First-principles data

crystal	space group	theory	electronic density of states near the Fermi level (within about 0.4 eV) [states/eV per atom]
Cd4Sn3S7	Imm2	DFT (LDA)	0.135